DFT results

formula	space group	functional	result
K$_{2}$Zr(PO$_{4}$)$_{2}$	P$\bar{3}$	r²SCAN+rVV10	density 2.91 g cm⁻³; decomposition energy (negative if stable) -19 meV per atom; cohesive energy E$_{c}$ 5.73 eV/atom
MgPdUO$_{6}$	P312	NEVPT2	Ni²⁺ ³A_2 → ³T_2 transition energy 0.80 eV; Ni²⁺ ³A_2 → ³T_1(F) transition energy 1.38 eV; energy of the ³T_1(³P) absorption band of Ni²⁺ 3.06 eV
TiVO$_{4}$	C2/m	r²SCAN+U	density 3.84 g cm⁻³; decomposition energy (negative if stable) 5 meV per atom
InAlO$_{3}$	Pnma	LDA	K$_{0}$ 224 GPa